Simulation summary

- Pd2GeSi (space group Pmn21): PBE density of states within about 0.2 eV of the Fermi level 0.241 states/eV per atom